Calculated properties

- C2 In1 Si1 Ti4 (11-20) in P-6m2, 6.1 Å film: r²SCAN vacuum work function 3.25 eV
- Ag4 Sc1 Y1 (110) in P4/mmm, 10.1 Å film: vdW-DF3-opt2 calculated band gap 0.00 eV
- N1 Zn1 Zr2 in P63/mmc, neutral point defect V_Zn, 32-atom cell, from the pure elements: PET-MAD-S 1.6 (machine-learned potential) ΔEf 1.76 eV
- Hf1 Nb1 S8 Sn2 in Pm, 2D sheet, 2 layers: rVV10 (remark: doubtful) vacuum work function 5.89 eV
- Mg2 Sc1 Y3 in P4/mmm: MACE-MPA-0 (machine-learned potential) cell volume per atom 28.1 Å^3/atom
- Cd2 Cs1 P2 Rb1 in P-3m1, point defect Sb_P, 1 in 8: r²SCAN unit-cell edge length a 4.479 Å, unit cell dimension c 11.19 Å, doped-site bond distance d_avg, averaged over the 3 nearest neighbours 2.752 Å, relative change in volume per atom 3.086 %
- Lu4 S1 Se3 in Pm-3m, neutral point defect V_Lu (next to 6 Se), 32-atom cell: optB88-vdW average DOS within approximately ±0.4 eV of the Fermi level 0.430 states/eV per atom
- Hf1 Se2 Ta1 Te2 in P2/m: r2SCAN+D3(BJ) average DOS within approximately ±0.2 eV of the Fermi level 0.421 states/eV per atom
- S1 Sb2 Se1 Te1, 2D sheet: r²SCAN ionisation energy 5.17 eV
- Ge1 Sb2 Ti5 in I4/mcm: LDA average DOS within approximately ±0.4 eV of the Fermi level 0.917 states/eV per atom
- D022 VPt3 in I4/mmm: LDA (VWN) calculated band gap 0.00 eV
- Al1 Cu1 V1 (100) in P4/nmm, 7.6 Å film: LDA (remark: doubtful: it includes the strain energy of another functional's geometry) surface energy σ 2.33 J/m²
- Al2 Ga1 Rh1 Sc3 Sn2 (010) in Amm2, 6.0 Å film: r²SCAN vacuum work function 3.96 eV
- Ga3 Rh1 Sc2 (10-10) in P63/mmc, 4.5 Å film: optB88-vdW (remark: doubtful: it includes the strain energy of another functional's geometry) surface energy σ 1.33 J/m²
- Al3 W1 in Pmm2, point defect Ta_W, 1 in 8: r2SCAN+rVV10 (remark: doubtful: it includes the strain energy of another functional's geometry) substitution energy -0.39 eV
- S1 Se1 Te1 Zn3 (100) in Imm2, 8.1 Å film: r²SCAN surface energy σ 0.36 J/m²